Simulation summary

Within BEEF-vdW on rev-vdW-DF2 geometries, an ordered monolayer of the alkyne C6H10 (R-C≡CH → RCC* + ½ H2, R = butyl) on unfunctionalized NiAl(110) (remark: not checked against measurements; a small difference, which magnifies errors) is found to have a reaction energy per added molecule (on going from 3.46 to 4.33 per nm², negative if favourable) of -1.5 eV.

A complex of a substitutional O impurity at the N site and a substitutional Mn impurity at the Ga site (ON–MnGa) in GaN (gallium(III) nitride) (charge +1, spin 2, about Cs symmetry, nucleus: Mn with 3 N at 1.93 to 1.94 Å and 1 O at 2.15 Å, part of the defect and with the most spin) was studied in HSE06 hybrid DFT (remark: transition-metal guests' couplings missed their lab check; the orbital term is left out, and may be large), where its principal ⁵⁵Mn hyperfine value (smallest in size) equals -23.4 MHz, its principal ⁵⁵Mn hyperfine value (middle in size) equals -72.2 MHz, its principal ⁵⁵Mn hyperfine value (largest in size) equals -107 MHz and its core-polarization part of the isotropic ⁵⁵Mn hyperfine coupling equals -239 MHz.

Within r2SCAN meta-GGA, wurtzite GaN with Ca on 8.33% of the cation sites and Ti on 8.33% of the cation sites ((0001) film at 0% biaxial strain, one quasi-random Ga40Ca4Ti4N48 cell) (remark: not checked against measurements) is found to have a static permittivity perpendicular to c (at fixed strain) of 10.76 and a static permittivity along c (at fixed strain) of 13.14.

Within harmonic transition-state theory on r²SCAN+rVV10//rev-vdW-DF2, the elementary step MoBr4* + SiCl3* → MoBr3* + SiBrCl3* on Si-terminated Mo5Si3(110) (remark: the same calculation in rev-vdW-DF2 missed its lab check on barriers; the path's real top is probably higher; only an estimate, as no saddle converged) is found to have a log10 of the forward rate constant in s⁻¹ (200 °C, per site at unit coverages) of 1.6, a log10 of the forward rate constant in s⁻¹ (300 °C, per site at unit coverages) of 3.5, a log10 of the forward rate constant in s⁻¹ (400 °C, per site at unit coverages) of 4.9 and a log10 of the backward rate constant in s⁻¹ (300 °C, per site at unit coverages) of -1.2.

An F atom (in F5W; bonded to W; F-W 1.86 Å) of reacted WF6 (split into F5W (on Ge and Si) and F (on Si)) on clean, dimerized Si0.5Ge0.5(100) with p(2x2) dimer buckling (θ = 0.82 nm⁻²) was studied in r²SCAN ΔSCF on r²SCAN+rVV10 geometries (remark: its lab check passed, but had no case like this; one random arrangement of the alloy; other products may be lower; less sure, as electrons probably drifted into a level that the hole pulls down), where its core-level F 1s binding energy (from the vacuum level of the adsorbate-free surface, calibrated to one measured line) equals 689.51 eV.

An ordered alloy with Zr on 1 of 16 Mo sites in Mo (molybdenum) (space group Im-3m) (uncharged Mo15Zr ordered cell, symmetry Pm-3m, pulled along [100] under uniaxial stress) was studied in r2SCAN meta-GGA, where its strain energy (at 12.5% tensile strain) equals 215.8 meV/atom, its strain energy (at 15% tensile strain) equals 281.7 meV/atom and its strain energy (at 17.5% tensile strain) equals 344.8 meV/atom.

the reaction SiCl* + H* → HCl* + Si* on Ni-terminated δ-Ni2Si(100) (axes b < a < c) precovered with 15.3 Si per nm² (1.05 nm² cell) was studied in harmonic transition-state theory on r²SCAN+rVV10//rev-vdW-DF2 (remark: the same calculation in rev-vdW-DF2 missed its lab check on clean surfaces' barriers; the surface itself rearranges; the barrier may be too high, as the path starts above the reactants' lowest state), where its log10 of the forward rate constant in s⁻¹ (200 °C, per site at unit coverages) equals -6.5, its log10 of the forward rate constant in s⁻¹ (300 °C, per site at unit coverages) equals -3.0 and its log10 of the forward rate constant in s⁻¹ (400 °C, per site at unit coverages) equals -0.5.

An O atom (neighbours Zn at 2.03 Å (which has 4 O), In at 2.14 Å (5 O), In at 2.25 Å (6 O), In at 2.29 Å (6 O); 2.67 Å from the defect) at an O vacancy (charge 0; the missing O was bonded to 3 In and 1 Zn; nearest metals In at 1.7 Å, In at 2.2 Å, Zn at 2.3 Å, In at 2.7 Å and Zn at 3.4 Å) in amorphous oxide of In and Zn in the atomic ratio 2:1 was studied in r²SCAN ΔSCF (remark: not checked against measurements; a learned potential made the glass; it may ionize in a larger cell), where its core-level O 1s binding-energy shift (relative to its element's mean in the defect-free film) equals 0.10 eV.

the reaction Cu(hfac)(vtms)* → Cu(CF3C(O)CC(CF3)O)(vtms)* + H* on Al-terminated θ-CuAl2(001) precovered with 21.9 Cu per nm² (1.83 nm² cell, hfac: hexafluoroacetylacetonate, vtms: vinyltrimethylsilane, SiC5H12) was studied in harmonic transition-state theory on RPBE//rev-vdW-DF2 (remark: the surface itself rearranges; counts from the reactant's rearranged layer; the top may be too high, as its layer is in a higher form than the reactant's; the layer is metastable; may be too fast, as any rise to the separated fragments isn't counted), where its log10 of the reaction probability per collision from the gas (300 °C) equals -21.4.

aqueous [Co(C2H8N2)(OH)(H2O)3]²⁺ (octahedral, singlet, ligand bound by 2 amine N; ligand, in any protonation state: ethylenediamine) was studied in ωB97M-V/SMD//B3LYP-D4 with 12 explicit outer waters, where its total intrinsic atomic orbital charge on the outer waters equals 0.33 e.

the aqueous conversion of [Ce(NO3)(OH)(H2O)6]²⁺ (distorted capped square antiprismatic, singlet, ligand bound by 2 O) to [Ce(NO3)(OH)(H2O)5]²⁺ (square antiprismatic, singlet, ligand bound by 2 O) (balanced by liquid water; ligand, in any protonation state: nitrate) was studied in PBE0-D3(BJ)/SMD//B3LYP-D4 with no outer waters (remark: not checked against measurements), where its standard Gibbs energy change at 25 °C equals 3.8 kJ/mol.

A Ca vacancy (VCa) in fluorite calcium difluoride (N↑ − N↓ equivalent to 0 μB at q = 0 and 1 μB at q = -1) was studied in HSE06 hybrid DFT (remark: a lower electronic state was found; other motions may carry the capture; one vibration describes it poorly; such barriers missed their lab check, and real ones can be far lower), where its Marcus capture barrier (electron capture at charge 0) equals 0.84 eV.

Within r²SCAN on r²SCAN+rVV10 geometries, a surface Zn atom (bonded to 3 O, and to O of the adsorbate; 1.2 Å below the adsorbate-free surface's top heavy atom) beside reacted iPrOH (split into C3H7O (on Zn) and H (on O)) on hydroxylated w-ZnO(0001) with a bridging OH coverage of 5.6 nm⁻² (θ = 0.92 nm⁻²) (remark: the slab has an unscreened polarization field; other products may be lower) is found to have a Bader charge of Zn (ground state) of 1.29 e and a Bader charge of Zn (with the core hole, counting its charge) of 1.87 e.

A substitutional Sn impurity at the C site (SnC) in NbC (niobium(IV) carbide) (space group Fm-3m) was studied in RPBE on r²SCAN geometries (remark: not checked against measurements; the ideal crystal is unstable in this method), where its solution energy (against bulk Sn and diamond) equals 7.10 eV.

the reaction 3 RhF6(g) + 17 SiH3Cl(g) → Rh3Si4(s) + 9/2 SiF4(g) + 17/2 SiCl2(g) + 51/2 H2(g) was studied in CCSD(T) with measured sublimation enthalpies and rev-vdW-DF2's formation energy of the solid, where its reaction enthalpy at 298 K equals -50.37 eV.

Within r²SCAN+rVV10, rhenium cluster (n = 2) on a bare GaAs(110) substrate (lowest-energy non-flat-lying structure) is found to have a shortest Re-Re distance within the cluster of 2.21 Å, a shortest distance to a surface Ga atom of 2.36 Å, a net Bader charge on the cluster of 0.15 e, a net Hirshfeld spin moment on the cluster of 0.1 μB and an adhesion energy against the free cluster frozen in this shape (positive if bound) of 5.59 eV.

A substitutional Sr impurity at the Ga site (SrGa) in GaAl3P4 (space group P-43m) (ordered alloy) was studied in DD-RSH-CAM (remark: this method missed its lab check), where its highest stable charge equals 1 e and its lowest stable charge equals -1 e.

Within ωB97X-D3(BJ), the initial complex formed between Rh(CH2CHCH2)(CO) and HF in the gas phase before the oxidative-addition step that yields RhH(CH2CHCH2)F(CO) (multiplicity = 1) is found to have an entropy at 298 K and 1 bar relative to the separated reactants of -114.4 J/(mol K) and a total Hirshfeld charge on the first reactant's atoms of -0.12 e.

The band of the Al-C stretch of CH3 bonded to Al (mixed with the motion of the slab's own bonds; one mode per cell) at the reacting site after the step AlMe2* → AlMe* + Me* (earlier: AlMe3 monomer dissociates at its bond to Me) on pristine amorphous InGaZnO4 (computational cell 1.2 nm² in area) was studied in DFT (PBEsol) (remark: one small patch, and a learned potential made the glass; the product may have lower forms), where its mean length of the stretching bonds equals 1.940 Å.

Within r2SCAN meta-GGA, wurtzite AlN with Sr on 25% of the cation sites and Sn on 25% of the cation sites (stress-free, one quasi-random Al24Sr12Sn12N48 cell) (remark: the same calculation in r2SCAN+rVV10 missed its lab check; the gap is narrow, which makes responses unsure) is found to have an optical permittivity perpendicular to c of 5.56 and an optical permittivity along c of 5.78.

Within r²SCAN+rVV10, Ir(100) slab, initially bare, with S surface coverage of 0.9 atoms per square nanometre (periodic surface cell, 1.18 nm² in area) (remark: from a provisional projection) is found to have a mean ICOHP of the intact back bonds to Ir before the modification (surface Ir bonded to 1 S of the added atoms) of -1.62 eV and a mean ICOHP of the intact back bonds to Ir after the modification (surface Ir bonded to 1 S of the added atoms) of -1.47 eV.

An O atom (bonded to 3 Hf at 2.02 to 2.13 Å; 1.8 Å from the defect's centre; 3.3 Å into the amorphous HfO2 from the interface) at an O vacancy (charge +2; 4.2 Å into the amorphous HfO2 from the interface) in a stack of amorphous HfO2 on monolayer WS2 was studied in PBEsol ΔSCF on HSE06+D3(BJ) geometries (remark: atoms' shifts narrowly missed their lab check; one small model of the interface), where its core-level O 1s binding-energy shift (relative to the mean line inside the amorphous HfO2 without the defect) equals 0.85 eV, its initial-state part of the O 1s shift (relative to the mean line inside the amorphous HfO2 without the defect) equals 0.86 eV and its final-state (screening) part of the O 1s shift (relative to the mean line inside the amorphous HfO2 without the defect) equals -0.01 eV.

Within HSE06 on r²SCAN geometries, a single Ru impurity in porous organosilicate glass (SiCOH) with methyl groups numbering two-thirds of the Si atoms (total charge +1, sample mean over the set of cells) (remark: not checked against measurements; the glass is a bond-switching model) is found to have a barrier to migrate 10 Å from its lowest site of 0.70 eV.

An In atom (neighbours O at 2.13, 2.14, 2.15 and 2.21 Å; nearest metal Zn at 3.13 Å; 2.16 Å from the defect) with the most spin in its sphere at an O vacancy with one H 3.1 Å away (charge 0; as H on metal; the missing O was bonded to 2 In and 2 Ga; the metals nearest to the vacant site are Zn at 2.2 Å, In at 2.2 Å, In at 2.3 Å, In at 2.5 Å and Ga at 3.6 Å) in non-crystalline In–Ga–Zn oxide with [In]:[Ga]:[Zn] = 3:2:1 was studied in LAK on r²SCAN geometries (remark: a learned potential made the glass; it may ionize in a larger cell; this form is never the stable one in HSE06), where its net s spin on the atom (in its PAW sphere) equals 0.117 electrons, its net p spin on the atom (in its PAW sphere) equals 0.062 electrons and its net d spin on the atom (in its PAW sphere) equals 0.004 electrons.

A surface O atom (bonded to H and 2 Zr, and to Al of the adsorbate; 0.1 Å above the adsorbate-free surface's top heavy atom) beside the adsorbed product of the step O-H* + AlCl3 → O-AlCl2* + HCl on ZrO2(001) (monoclinic, hydroxylated, bridging OH at 7.5 nm⁻²) (θ = 0.93 nm⁻²) was studied in r²SCAN on r²SCAN+rVV10 geometries (remark: the product may have lower forms), where its Bader charge of O (ground state) equals -1.41 e and its Bader charge of O (with the core hole, counting its charge) equals -0.89 e.

Hf0.5Zr0.5O2:Y (Pca2₁, 12.5% cation-site substitution, 3.12% of O sites vacant for charge balance) ((001) epitaxial film, +2% biaxial strain, alloy modeled by one Hf14Zr14Y4O62 SQS, polarization reversal of 32 formula units along the lowest path found without constraints) was studied in r²SCAN+rVV10 (remark: not checked against measurements), where its switching barrier equals 29.5 meV per formula unit.

Within HSE06 hybrid DFT, an O vacancy near the interface of amorphous Y2O3 on amorphous SiO2 (5.3 Å into the amorphous Y2O3 from interface 1, at a site bonded to 3 Y, Fermi level at the VBM of amorphous Y2O3, against O2 molecules) (remark: one site in one model; not checked against measurements) is found to have a formation energy (charge +1) of 2.18 eV and a formation energy (charge 0) of 6.25 eV.

Within PBE0-D3(BJ)//ωB97X-D3(BJ), a gas-phase ligand-exchange intermediate (reactants NiCl2 + Ga(CH3)3, products Ni(CH3)Cl + Ga(CH3)2Cl) (triplet state, old and new bonds both present) (remark: not checked against measurements) is found to have an enthalpy at 298 K relative to the separated reactants of -94.6 kJ/mol.

Within r²SCAN on HSE06 geometries, a complex of a substitutional S impurity at the O site and a substitutional Be impurity at the Ga site (SO–BeGa) in beta-gallia (charge 0, spin 1/2, on the Ga site with 4 O at a mean 1.84 Å and the O site with 3 Ga at a mean 1.91 Å, about Cs symmetry, nucleus: O with 4 Ga at 1.87 to 2.09 Å, 2.99 Å from the atom with the most spin, mean of 2 alike) (remark: this charge is never the stable one) is found to have a quadrupole coupling eQVzz/h of ¹⁷O of -2.51 MHz and a net spin on the atom (in its Voronoi cell) of 0.019 electrons.

Within harmonic transition-state theory on rev-vdW-DF2, the dissociation of adsorbed HBr into adsorbed Br and H on the Si-terminated (112) surface of tetragonal MoSi2 precovered with 6.5 Br per nm² (slab area 1.24 × 10⁻¹⁴ cm² per cell) (remark: this method missed its lab check on clean surfaces' barriers; the layer has a lower arrangement that the search missed; the surface itself rearranges) is found to have a log10 of the reaction probability per collision from the gas (300 °C, if the layer doesn't block it) of -3.1.

Within r²SCAN + one-dimensional multiphonon theory with HSE06 coupling, vanadium (V, which isn't a vacancy) on Si's site next to interstitial H in 4H-SiC (space group P63mc) (on the quasi-cubic site of Si, net spin 1 μB at charge -1 and 2 μB at charge -2) (remark: such values missed their lab check badly, and real capture can be far faster) is found to have a direct multiphonon capture cross-section at 300 K (electron capture at charge -1) of 9.1e-18 cm².

Within PBEsol on HSE06 geometries, a complex of interstitial Na and a substitutional S impurity at the O site (Na_i–S_O) in quartz (silicon dioxide) (space group P3221) (charge 0, spin 1/2, about C1 symmetry, nucleus: O with 2 Si at 1.59 to 1.70 Å and 1 Na at 2.17 Å, 1.7 Å from the atom with the most spin) is found to have an isotropic ¹⁷O hyperfine coupling a of -34.2 MHz, an axial ¹⁷O hyperfine coupling b (A∥ = a + 2b) of -2.14 MHz, a quadrupole coupling eQVzz/h of ¹⁷O of -5.46 MHz and a net spin on the atom (in its Voronoi cell) of 0.019 electrons.